DFT results

hydroxylated rutile SnO2(110) with 4.7 terminal OH and 4.7 bridging OH per nm², reaction O-H* + TiCl4 → O-TiCl3* + HCl (first ligand exchange), in-plane supercell area 1.29 nm² | HSE06-D3(BJ)//r2SCAN+rVV10 (remark: r2SCAN+rVV10 missed its lab check on barriers; sensitive to the slab's thickness; the saddle may be that of another motion) | reaction barrier starting from an intermediate, E_act: 1.01 eV | transition state energy with respect to the isolated reactants: -0.59 eV | E_b,rev from an intermediate state: 0.66 eV